Relaxed structures from a DFT study of a Ge vacancy near the interface of SiO2 on Si0.5Ge0.5(001) strained to Si

They can include metastable forms and reference structures, such as a clean host or a free molecule. Learned potentials proposed many of the starting structures, and made any amorphous part.

A periodic cell (Ge43H6O69Si89), relaxed in r2SCAN:
207
Lattice="10.8886 0 0 0 10.8886 0 0.5626 0.159 30.5215" pbc="T T T"
O 2.863 8.148 0.175
O 8.376 2.658 0.293
Si 1.688 7.071 0.622
Si 1.309 1.244 0.748
Si 4.398 4.138 0.652
Si 3.935 9.308 0.668
Si 7.279 1.531 0.798
Si 7.494 7.351 0.81
Si 9.139 9.104 0.784
Si 9.44 3.779 0.878
Si 2.799 5.381 1.905
Si 8.306 5.491 2.042
Ge 0.136 8.222 2
Ge 5.613 8.221 2.01
Si 2.8 10.869 2.042
Ge 5.713 2.79 2.081
Ge 0.092 2.627 2.229
Si 8.274 10.816 2.163
Ge 4.211 1.381 3.401
Si 1.532 4.076 3.444
Ge 4.196 6.738 3.366
Si 7.011 4.148 3.515
Ge 9.708 6.791 3.474
Si 1.484 9.54 3.474
Si 6.878 9.559 3.544
Ge 9.609 1.257 3.618
Si 2.887 2.756 4.844
Si 2.871 8.166 4.795
Si 8.308 2.762 4.912
Ge 0.171 5.399 4.9
Ge 5.546 5.4 4.899
Si 8.3 8.186 4.851
Ge 5.53 10.912 4.933
Ge 0.138 10.791 4.983
Ge 1.549 1.367 6.272
Ge 6.952 1.418 6.336
Si 4.193 4.042 6.33
Si 9.657 4.071 6.302
Ge 1.567 6.812 6.279
Ge 6.954 6.818 6.269
Si 4.16 9.502 6.263
Si 9.599 9.478 6.341
Ge 0.153 2.737 7.697
Si 2.88 5.418 7.704
Si 8.277 5.405 7.666
Ge 5.568 8.206 7.693
Ge 11.03 8.163 7.716
Si 2.85 10.839 7.677
Si 8.265 10.863 7.714
Ge 5.573 2.752 7.823
Ge 9.622 1.362 9.101
Si 1.556 4.056 9.081
Ge 9.617 6.749 9.084
Ge 4.21 6.807 9.139
Si 1.529 9.532 9.098
Si 6.931 9.533 9.132
Ge 4.189 1.24 9.17
Si 6.975 4.166 9.182
Si 2.916 2.75 10.494
Si 8.268 2.738 10.524
Ge 10.996 5.334 10.455
Si 2.832 8.182 10.527
Si 8.305 8.191 10.467
Ge 11.055 10.879 10.489
Ge 5.658 5.584 10.664
Ge 5.495 10.676 10.685
Ge 1.473 6.738 11.831
Si 9.644 9.521 11.814
Ge 1.593 1.355 11.88
Ge 6.884 1.356 11.91
Si 4.241 4.113 11.892
Si 9.641 4.057 11.904
Ge 7.015 7.111 12.175
Si 4.135 9.231 12.206
Si 2.901 5.461 13.233
Ge 10.951 8.116 13.212
Si 8.253 10.798 13.176
Ge 11.079 2.734 13.303
Si 8.357 5.464 13.319
Ge 5.558 2.798 13.38
Si 2.851 10.857 13.381
Ge 4.24 7.256 14.174
Si 6.971 9.279 14.409
Ge 9.56 1.293 14.541
Si 1.378 9.483 14.581
Si 1.637 4.088 14.654
Si 6.977 4.218 14.72
Ge 4.203 1.362 14.826
Ge 9.691 6.765 14.794
Ge 5.71 5.967 15.825
Si 2.793 8.197 15.879
Si 10.891 10.77 15.891
Si 8.329 2.732 15.983
Si 8.293 8.239 16.05
Ge 5.683 10.72 15.989
Ge 11.157 5.362 16.094
Si 3.068 2.991 16.213
O 1.097 0.88 16.594
Si 4.237 4.745 17.168
Si 10.092 3.607 17.255
Si 1.832 6.614 17.333
Si 4.012 9.587 17.283
Si 7.278 1.148 17.351
Si 9.409 9.783 17.374
Si 0.838 2.017 17.719
O 2.333 2.674 17.699
Ge 6.93 7.162 17.702
O 3.069 5.676 17.865
H 3.166 10.623 17.941
O 8.386 10.96 17.916
O 5.216 4.198 18.347
O 6.688 1.996 18.63
H 9.728 4.009 18.624
O 1.109 7.28 18.635
O 9.954 8.986 18.702
Si 5.356 8.547 18.845
O 0.367 1.246 19.062
Si 6.323 3.455 19.249
O 7.624 4.427 19.404
O 9.608 6.424 19.417
Si 10.639 7.688 19.405
Si 8.03 6.005 19.598
O 5.956 9.848 19.68
O 4.77 7.534 20.01
Si 10.91 1.25 20.637
O 5.692 3.231 20.705
O 11.073 8.134 20.9
O 9.313 1.165 20.966
O 4.665 0.833 21.166
O 0.603 2.626 21.222
O 7.743 6.336 21.181
Si 5.634 10.433 21.161
O 0.689 10.786 21.25
O 3.192 2.949 21.508
Si 4.685 2.383 21.634
Si 4.571 7.696 21.614
O 7.022 10.903 21.822
O 1.577 4.986 21.921
Si 10.925 9.429 21.859
O 3.056 7.268 21.982
O 4.896 9.244 21.994
Si 8.585 0.226 22.084
Si 1.74 3.363 22.091
O 9.333 9.678 22.073
O 5.554 6.74 22.465
Si 7.041 6.136 22.637
Si 2.345 6.086 22.826
O 5.252 2.545 23.145
O 6.992 4.572 23.082
O 0.756 9.16 23.27
O 8.763 0.894 23.538
O 1.496 2.858 23.603
O 3.488 5.247 23.611
O 7.768 6.952 23.839
Si 6.221 3.497 24.028
O 1.38 6.717 23.951
H 1.961 3.271 24.338
Si 0.68 8.079 24.463
O 10.049 7.735 24.809
O 7.228 2.55 24.864
Si 8.109 1.198 24.977
O 5.349 4.315 25.125
Si 3.945 5.104 25.145
Si 8.597 7.21 25.207
O 7.195 10.814 25.445
O 2.769 4.212 25.832
O 4.097 6.555 25.826
O 1.391 8.672 25.769
O 9.335 1.459 26
O 8.72 5.812 26.038
O 7.946 8.36 26.157
O 5.434 8.841 26.234
Si 6.886 9.558 26.432
H 2.863 10.614 26.448
O 0.785 2.681 26.678
Si 4.559 7.652 26.926
Si 2.16 9.435 26.966
Si 10.173 2.231 27.14
Si 2.063 3.56 27.134
O 9.38 3.608 27.498
Si 8.991 5.188 27.51
O 3.248 8.364 27.563
O 3.156 2.615 27.857
O 5.326 4.153 27.934
O 6.933 10.164 27.945
O 5.433 6.838 28.035
O 1.651 4.76 28.126
O 1.094 9.923 28.089
O 10.216 6.025 28.202
O 5.412 1.446 28.284
O 10.354 1.166 28.359
O 7.633 5.36 28.368
Si 4.605 2.822 28.54
Si 6.045 5.453 28.617
Si 6.184 0.22 29.027
Si 0.6 5.524 29.083
Si 11.027 10.763 29.09
O 9.918 9.759 29.731
O 1.418 6.716 29.814
H 7.743 7.28 29.904
O 5.123 10.201 29.859
O 7.269 0.902 30.008
O 4.454 3.129 30.126
O 10.91 4.471 30.156
O 5.76 5.387 30.221
H 2.46 2.333 30.308
O 0.969 0.361 30.385

A periodic cell (Ge43H6O69Si89, charge +1, net moment 1 μB), relaxed in r2SCAN:
207
Lattice="10.8886 0 0 0 10.8886 0 0.5626 0.159 30.5215" pbc="T T T"
O 2.855 8.132 0.17
O 8.371 2.64 0.285
Si 4.389 4.127 0.638
Si 1.681 7.056 0.611
Si 1.299 1.22 0.73
Si 3.927 9.294 0.652
Si 7.271 1.516 0.786
Si 7.482 7.326 0.785
Si 9.123 9.085 0.76
Si 9.439 3.758 0.86
Si 2.791 5.367 1.895
Si 8.296 5.47 2.019
Ge 0.121 8.206 1.982
Ge 5.605 8.197 1.986
Si 2.79 10.85 2.028
Ge 5.701 2.773 2.065
Si 8.264 10.794 2.149
Ge 0.088 2.607 2.212
Ge 4.201 1.361 3.379
Si 1.523 4.056 3.423
Ge 4.184 6.725 3.351
Ge 9.694 6.77 3.449
Si 7.001 4.128 3.494
Si 1.47 9.522 3.454
Si 6.866 9.528 3.519
Ge 9.604 1.237 3.595
Si 2.872 2.731 4.822
Si 2.851 8.146 4.781
Si 8.291 8.163 4.833
Si 8.295 2.738 4.891
Ge 0.154 5.375 4.873
Ge 5.537 5.381 4.878
Ge 5.509 10.874 4.901
Ge 0.126 10.773 4.968
Ge 6.944 6.795 6.247
Si 4.136 9.483 6.247
Ge 1.534 1.348 6.256
Ge 6.942 1.363 6.288
Si 4.177 4.021 6.295
Si 9.649 4.045 6.276
Ge 1.537 6.786 6.254
Si 9.592 9.456 6.322
Si 8.273 5.383 7.646
Ge 11.024 2.715 7.688
Si 2.848 5.389 7.671
Ge 11.011 8.141 7.71
Ge 5.552 8.183 7.668
Si 2.822 10.816 7.672
Si 8.259 10.838 7.694
Ge 5.553 2.693 7.752
Ge 4.165 1.233 9.136
Ge 9.617 1.328 9.091
Si 1.532 4.04 9.069
Si 6.98 4.06 9.084
Ge 9.6 6.725 9.082
Ge 4.176 6.78 9.085
Si 1.504 9.507 9.1
Si 6.915 9.509 9.101
Si 2.873 2.712 10.479
Si 8.27 2.715 10.514
Ge 11.002 5.34 10.466
Ge 5.585 5.406 10.506
Si 2.844 8.171 10.518
Si 8.246 8.156 10.473
Ge 11.003 10.826 10.515
Ge 5.515 10.709 10.636
Ge 1.484 6.753 11.841
Ge 1.561 1.323 11.873
Ge 6.877 1.364 11.914
Si 9.636 4.047 11.889
Si 4.2 4.059 11.877
Ge 6.937 6.796 11.941
Si 9.567 9.483 11.857
Si 4.17 9.297 12.132
Si 2.962 5.506 13.218
Ge 10.948 8.126 13.221
Si 8.189 10.795 13.22
Ge 11.086 2.744 13.314
Si 8.334 5.433 13.336
Ge 5.547 2.797 13.386
Si 2.865 10.866 13.39
Ge 4.447 7.262 14.148
Ge 9.567 1.278 14.542
Si 1.647 4.153 14.638
Si 1.414 9.471 14.583
Si 6.985 4.179 14.747
Si 6.884 9.513 14.696
Ge 9.64 6.813 14.781
Ge 4.178 1.405 14.85
Si 2.897 8.203 15.833
Ge 5.774 5.95 15.881
Si 10.919 10.767 15.906
Si 8.356 2.717 16.011
Ge 11.142 5.415 16.072
Si 8.274 8.28 16.099
Si 3.047 3.04 16.207
Ge 5.622 10.895 16.198
O 1.094 0.926 16.578
Si 4.251 4.75 17.192
Si 10.107 3.65 17.254
Si 1.864 6.639 17.304
Si 3.974 9.598 17.348
Si 9.426 9.814 17.412
Si 7.302 1.215 17.459
Si 0.839 2.046 17.727
O 2.333 2.707 17.696
Ge 6.952 7.186 17.753
O 3.076 5.686 17.866
O 8.403 0.099 17.951
H 3.021 10.524 18.021
O 5.247 4.195 18.349
H 9.715 4.065 18.61
O 1.134 7.342 18.58
O 9.979 9.027 18.735
O 6.782 2.058 18.757
Si 5.354 8.56 18.88
O 0.368 1.256 19.054
Si 6.347 3.518 19.316
O 9.651 6.465 19.439
Si 10.688 7.728 19.412
O 7.641 4.496 19.456
Si 8.074 6.061 19.652
O 5.961 9.869 19.686
O 4.788 7.54 20.039
Si 10.925 1.272 20.64
O 5.669 3.321 20.749
O 11.152 8.168 20.895
O 9.331 1.176 20.972
O 4.712 0.878 21.161
O 0.609 2.664 21.192
O 7.783 6.397 21.224
Si 5.653 10.459 21.174
O 0.723 10.821 21.259
O 3.187 2.946 21.542
Si 4.586 7.721 21.646
Si 4.691 2.418 21.663
O 7.053 10.894 21.826
O 1.595 5.013 21.908
Si 10.972 9.455 21.866
O 3.072 7.292 22.005
O 4.899 9.277 22
Si 8.613 0.227 22.09
Si 1.732 3.39 22.092
O 9.375 9.685 22.062
O 5.576 6.771 22.492
Si 7.062 6.169 22.672
Si 2.358 6.101 22.835
O 7.013 4.6 23.098
O 5.269 2.565 23.168
O 0.787 9.177 23.281
O 8.78 0.891 23.545
O 1.443 2.896 23.598
O 3.499 5.252 23.612
O 7.785 6.984 23.869
Si 6.244 3.519 24.045
O 1.387 6.725 23.957
H 1.924 3.28 24.338
Si 0.703 8.093 24.473
O 10.072 7.759 24.83
O 7.251 2.562 24.869
Si 8.115 1.197 24.979
O 5.368 4.338 25.137
Si 3.951 5.105 25.149
Si 8.623 7.23 25.232
O 7.191 10.817 25.439
O 2.778 4.196 25.822
O 4.081 6.554 25.838
O 1.427 8.683 25.772
O 9.335 1.442 26.012
O 8.737 5.821 26.045
O 7.97 8.375 26.183
O 5.448 8.827 26.219
Si 6.89 9.559 26.427
H 2.878 10.634 26.475
O 0.785 2.67 26.664
Si 4.566 7.652 26.926
Si 2.181 9.446 26.977
Si 10.177 2.223 27.139
Si 2.06 3.55 27.119
O 9.387 3.603 27.498
Si 8.991 5.181 27.511
O 3.27 8.379 27.578
O 3.144 2.605 27.854
O 5.311 4.149 27.933
O 6.923 10.162 27.941
O 5.439 6.834 28.035
O 1.643 4.754 28.106
O 1.101 9.916 28.097
O 10.204 6.019 28.221
O 5.402 1.443 28.284
O 10.363 1.166 28.367
O 7.628 5.339 28.364
Si 4.591 2.817 28.533
Si 6.041 5.444 28.61
Si 6.171 0.214 29.017
Si 0.599 5.508 29.074
Si 11.02 10.75 29.085
O 9.902 9.743 29.712
O 1.417 6.698 29.808
H 7.732 7.255 29.879
O 5.111 10.194 29.852
O 7.258 0.887 30.004
O 4.433 3.121 30.122
O 10.924 4.448 30.151
O 5.757 5.376 30.218
H 2.447 2.293 30.274
O 0.94 0.327 30.406

A periodic cell (Ge43H6O69Si89, charge +1, net moment 1 μB), relaxed in r2SCAN:
207
Lattice="10.8886 0 0 0 10.8886 0 0.5626 0.159 30.5215" pbc="T T T"
O 2.88 8.167 0.15
O 8.391 2.681 0.266
Si 4.412 4.149 0.627
Si 1.706 7.088 0.583
Si 3.951 9.33 0.63
Si 1.327 1.246 0.717
Si 7.296 1.55 0.76
Si 9.461 3.796 0.846
Si 7.52 7.363 0.787
Si 9.158 9.117 0.762
Si 2.815 5.402 1.873
Si 8.335 5.507 2.02
Ge 0.16 8.236 1.97
Ge 5.635 8.251 1.963
Si 2.827 10.885 2.016
Ge 5.735 2.804 2.053
Si 8.293 10.838 2.129
Ge 0.116 2.644 2.19
Ge 4.224 6.771 3.307
Ge 4.234 1.396 3.373
Si 1.55 4.091 3.408
Ge 9.748 6.805 3.449
Si 1.506 9.558 3.436
Si 7.028 4.171 3.477
Si 6.896 9.583 3.506
Ge 9.628 1.282 3.573
Si 2.906 2.773 4.806
Ge 5.571 5.447 4.843
Si 2.903 8.181 4.754
Si 8.327 8.208 4.798
Ge 5.552 0.042 4.916
Si 8.331 2.791 4.874
Ge 0.206 5.406 4.888
Ge 0.16 10.818 4.932
Ge 1.559 1.387 6.226
Ge 6.992 6.842 6.22
Si 4.166 9.515 6.234
Ge 6.978 1.458 6.301
Si 4.211 4.102 6.253
Si 9.674 4.078 6.278
Ge 1.622 6.832 6.25
Si 9.626 9.503 6.271
Si 8.304 5.437 7.645
Ge 0.173 8.182 7.635
Si 2.862 10.867 7.639
Ge 0.172 2.751 7.675
Si 2.933 5.422 7.715
Ge 5.593 8.198 7.662
Si 8.299 10.886 7.652
Ge 5.6 2.873 7.755
Ge 4.194 1.378 9.025
Ge 9.68 6.786 9.018
Si 1.536 9.521 9.028
Si 6.96 9.561 9.043
Ge 9.629 1.374 9.058
Si 1.558 4.081 9.067
Si 6.965 4.268 9.178
Ge 4.34 6.754 9.168
Ge 11.027 5.377 10.449
Si 8.262 8.124 10.356
Ge 5.549 10.883 10.442
Si 2.888 2.744 10.456
Si 8.272 2.785 10.505
Si 2.874 8.175 10.483
Ge 11.009 10.815 10.486
Ge 6.847 6.584 11.542
Ge 1.554 1.331 11.848
Si 4.217 4.086 11.843
Ge 1.527 6.763 11.848
Si 9.553 9.436 11.797
Ge 6.893 1.397 11.874
Si 9.67 4.05 11.885
Si 4.167 9.562 11.852
Ge 5.576 8.105 13.063
Si 8.197 10.775 13.147
Si 2.897 5.391 13.243
Si 8.247 5.377 13.184
Ge 10.931 8.099 13.193
Ge 11.061 2.693 13.266
Si 2.852 10.866 13.322
Ge 5.532 2.79 13.355
Ge 9.577 1.213 14.484
Si 1.436 9.419 14.54
Si 1.576 4.046 14.642
Ge 4.259 6.824 14.596
Si 6.895 9.448 14.585
Si 6.991 4.133 14.719
Ge 9.567 6.755 14.686
Ge 4.147 1.369 14.811
Si 10.912 10.694 15.847
Si 8.354 2.639 15.93
Si 2.796 8.148 15.935
Ge 11.073 5.363 16.035
Si 8.23 8.199 16.048
Ge 5.793 5.691 16.11
Ge 5.602 10.816 16.105
Si 3.004 2.966 16.217
O 1.05 0.864 16.557
Si 10.055 3.586 17.216
Si 4.205 4.58 17.347
Si 1.79 6.565 17.345
Si 3.965 9.577 17.338
Si 9.405 9.724 17.344
Si 7.284 1.137 17.371
Si 0.777 1.978 17.706
O 2.274 2.624 17.698
Ge 6.925 7.158 17.767
O 3.015 5.602 17.86
O 8.383 10.908 17.872
H 3.052 10.555 17.993
O 4.985 3.974 18.638
H 9.619 3.989 18.564
O 6.753 1.988 18.657
O 1.079 7.202 18.658
O 9.949 8.929 18.669
Si 5.327 8.541 18.886
O 11.186 1.186 19.027
Si 6.301 3.379 19.363
O 7.532 4.446 19.388
O 9.587 6.38 19.439
Si 10.615 7.645 19.42
Si 8.007 5.993 19.641
O 5.927 9.837 19.717
O 4.747 7.508 20.027
Si 10.924 1.218 20.623
O 5.861 3.069 20.867
O 11.04 8.117 20.904
O 9.335 1.164 20.991
O 0.687 2.585 21.151
O 7.75 6.3 21.226
Si 5.643 10.39 21.225
O 0.706 10.752 21.225
O 4.647 0.768 21.29
O 3.272 2.964 21.502
Si 4.564 7.647 21.641
Si 4.723 2.324 21.737
O 7.045 10.874 21.838
O 1.593 4.95 21.909
Si 10.939 9.414 21.87
O 3.041 7.249 21.997
O 4.941 9.175 22.045
Si 8.601 0.234 22.113
Si 1.792 3.33 22.058
O 9.359 9.691 22.125
O 5.53 6.65 22.456
Si 7.027 6.09 22.671
Si 2.336 6.054 22.83
O 7.004 4.53 23.123
O 5.223 2.514 23.267
O 0.797 9.132 23.264
O 8.755 0.942 23.55
O 1.535 2.792 23.557
O 3.486 5.23 23.616
O 1.353 6.673 23.947
O 7.716 6.944 23.864
Si 6.223 3.486 24.098
H 1.982 3.203 24.305
Si 0.672 8.047 24.452
O 10.024 7.736 24.753
O 7.229 2.553 24.947
Si 8.114 1.199 25.002
O 5.365 4.356 25.162
Si 3.942 5.108 25.152
Si 8.59 7.205 25.203
O 7.209 10.797 25.429
O 2.776 4.192 25.82
O 4.062 6.565 25.829
O 1.361 8.614 25.783
O 9.342 1.436 26.029
O 8.739 5.805 26.024
O 7.958 8.349 26.172
O 5.443 8.837 26.212
Si 6.895 9.548 26.42
H 2.825 10.6 26.358
O 0.788 2.679 26.672
Si 4.555 7.664 26.913
Si 2.15 9.431 26.932
Si 10.18 2.234 27.148
Si 2.065 3.558 27.123
O 9.388 3.612 27.503
Si 8.996 5.191 27.499
O 3.258 8.397 27.554
O 3.152 2.618 27.863
O 5.317 4.17 27.928
O 6.939 10.168 27.929
O 5.431 6.852 28.023
O 1.658 4.776 28.097
O 1.106 9.945 28.066
O 10.214 6.038 28.195
O 5.428 1.468 28.258
O 10.372 1.19 28.386
O 7.634 5.369 28.351
Si 4.608 2.833 28.525
Si 6.047 5.467 28.598
Si 6.195 0.239 28.995
Si 0.612 5.542 29.053
Si 11.045 10.77 29.078
O 9.933 9.759 29.711
O 1.43 6.737 29.782
O 5.126 10.232 29.83
H 7.777 7.275 29.882
O 7.282 0.916 29.981
O 4.465 3.131 30.118
O 10.942 4.49 30.139
O 5.772 5.402 30.208
H 2.467 2.322 30.259
O 0.985 0.338 30.391

A periodic cell (Ge43H6O69Si89, charge +1, net moment 1 μB), relaxed in r2SCAN:
207
Lattice="10.8886 0 0 0 10.8886 0 0.5626 0.159 30.5215" pbc="T T T"
O 2.839 8.161 0.157
O 8.356 2.668 0.273
Si 4.384 4.143 0.639
Si 1.669 7.081 0.596
Si 3.912 9.322 0.637
Si 1.292 1.24 0.729
Si 7.263 1.539 0.776
Si 7.47 7.348 0.79
Si 9.114 9.107 0.764
Si 9.428 3.782 0.852
Si 2.779 5.392 1.882
Si 8.292 5.493 2.022
Ge 0.114 8.227 1.98
Ge 5.585 8.233 1.974
Si 2.786 10.876 2.026
Ge 5.7 2.796 2.067
Si 8.254 10.823 2.145
Ge 0.074 2.627 2.205
Ge 4.155 6.77 3.337
Ge 4.195 1.389 3.376
Si 1.509 4.084 3.41
Si 1.457 9.551 3.449
Si 6.993 4.157 3.495
Ge 9.693 6.793 3.451
Si 6.851 9.557 3.507
Ge 9.584 1.271 3.594
Si 2.865 2.768 4.807
Ge 5.529 5.447 4.846
Si 2.816 8.173 4.795
Si 8.278 8.19 4.817
Si 8.288 2.771 4.904
Ge 0.15 5.396 4.88
Ge 5.503 10.903 4.9
Ge 0.113 10.803 4.957
Ge 1.518 1.386 6.233
Si 4.167 4.102 6.246
Ge 6.941 6.831 6.245
Si 4.124 9.511 6.237
Ge 6.927 1.395 6.295
Si 9.639 4.086 6.293
Ge 1.494 6.822 6.296
Si 9.57 9.484 6.302
Si 2.802 10.852 7.639
Ge 11.025 2.747 7.683
Ge 5.548 2.806 7.688
Si 2.857 5.429 7.678
Si 8.265 5.427 7.663
Ge 5.547 8.221 7.663
Ge 10.92 8.165 7.75
Si 8.262 10.852 7.69
Ge 4.126 1.393 9.003
Ge 9.623 1.342 9.075
Si 1.511 4.104 9.063
Si 6.969 4.119 9.101
Ge 4.23 6.793 9.107
Si 1.485 9.517 9.058
Si 6.892 9.552 9.107
Ge 9.449 6.798 9.209
Ge 5.511 0.064 10.435
Si 8.294 2.745 10.477
Si 2.862 2.77 10.454
Ge 11.004 5.419 10.468
Si 2.857 8.209 10.454
Ge 10.999 10.82 10.484
Ge 5.703 5.501 10.596
Si 7.992 8.158 10.684
Ge 1.565 1.334 11.833
Si 4.248 4.085 11.85
Ge 1.543 6.79 11.849
Si 4.226 9.546 11.821
Si 9.549 9.47 11.835
Ge 6.908 1.408 11.886
Si 9.65 4.072 11.86
Ge 5.954 8.138 12.818
Si 2.953 5.426 13.224
Ge 10.958 8.128 13.204
Si 8.252 10.843 13.188
Ge 11.101 2.736 13.287
Si 8.334 5.376 13.299
Si 2.903 10.862 13.325
Ge 5.555 2.794 13.374
Ge 4.469 6.866 14.415
Ge 9.639 1.264 14.517
Si 1.49 9.431 14.54
Si 1.641 4.095 14.638
Si 6.96 9.484 14.582
Si 7.017 4.135 14.746
Ge 9.63 6.781 14.722
Ge 4.188 1.377 14.816
Si 2.938 8.135 15.823
Si 10.977 10.716 15.865
Si 8.412 2.666 15.971
Ge 11.147 5.381 16.054
Ge 5.849 5.74 16.084
Si 8.286 8.236 16.068
Ge 5.65 10.833 16.11
Si 3.057 2.987 16.22
O 1.109 0.896 16.566
Si 10.114 3.622 17.245
Si 4.261 4.625 17.324
Si 1.879 6.601 17.305
Si 4.018 9.558 17.301
Si 7.329 1.156 17.391
Si 9.458 9.757 17.36
Si 0.835 2.005 17.719
O 2.331 2.657 17.705
Ge 6.986 7.174 17.775
O 3.074 5.632 17.869
H 3.059 10.506 17.934
O 8.432 10.934 17.893
O 5.079 4.034 18.597
H 9.712 4.027 18.601
O 1.15 7.292 18.586
O 6.794 2.007 18.676
O 9.998 8.971 18.69
Si 5.362 8.543 18.876
O 11.238 1.207 19.035
Si 6.362 3.416 19.358
O 7.611 4.463 19.395
O 9.665 6.411 19.432
Si 10.693 7.682 19.399
Si 8.084 6.014 19.645
O 5.946 9.853 19.695
O 4.771 7.523 20.021
Si 10.962 1.237 20.631
O 5.882 3.122 20.853
O 11.133 8.136 20.885
O 9.373 1.179 20.994
O 0.713 2.612 21.153
O 7.814 6.313 21.229
Si 5.669 10.412 21.202
O 0.747 10.776 21.238
O 4.688 0.801 21.258
O 3.298 2.987 21.484
Si 4.598 7.668 21.636
Si 4.752 2.355 21.716
O 7.078 10.884 21.807
O 1.623 4.972 21.914
Si 10.98 9.425 21.858
O 3.08 7.264 22.007
O 4.964 9.202 22.027
Si 8.634 0.227 22.096
Si 1.824 3.352 22.057
O 9.391 9.683 22.074
O 5.577 6.677 22.443
Si 7.07 6.11 22.668
Si 2.368 6.072 22.84
O 7.028 4.553 23.129
O 5.248 2.534 23.247
O 0.799 9.142 23.27
O 8.776 0.899 23.551
O 1.573 2.804 23.552
O 3.513 5.24 23.627
O 7.759 6.965 23.859
O 1.381 6.692 23.952
Si 6.245 3.497 24.09
H 2.018 3.209 24.304
Si 0.694 8.061 24.464
O 10.056 7.734 24.798
O 7.254 2.549 24.919
Si 8.122 1.186 24.993
O 5.38 4.346 25.168
Si 3.958 5.102 25.165
Si 8.607 7.213 25.217
O 7.202 10.8 25.436
O 2.784 4.19 25.829
O 4.073 6.556 25.847
O 1.399 8.646 25.776
O 9.349 1.424 26.021
O 8.724 5.807 26.032
O 7.964 8.359 26.177
O 5.443 8.829 26.219
Si 6.891 9.549 26.428
H 2.841 10.622 26.43
O 0.781 2.678 26.665
Si 4.558 7.659 26.929
Si 2.158 9.438 26.961
Si 10.177 2.225 27.144
Si 2.056 3.556 27.124
O 9.377 3.6 27.496
Si 8.98 5.179 27.503
O 3.261 8.39 27.572
O 3.134 2.61 27.869
O 5.294 4.166 27.938
O 6.921 10.165 27.938
O 5.433 6.849 28.041
O 1.639 4.766 28.104
O 1.088 9.92 28.085
O 10.195 6.025 28.202
O 5.407 1.461 28.269
O 10.367 1.18 28.38
O 7.62 5.345 28.358
Si 4.587 2.827 28.536
Si 6.034 5.457 28.611
Si 6.167 0.229 29.006
Si 0.59 5.526 29.063
Si 11.023 10.757 29.085
O 9.9 9.757 29.716
O 1.402 6.723 29.793
O 5.094 10.22 29.836
H 7.73 7.268 29.884
O 7.25 0.902 29.998
O 4.439 3.126 30.127
O 10.914 4.473 30.146
O 5.755 5.389 30.22
H 2.432 2.324 30.277
O 0.958 0.329 30.399
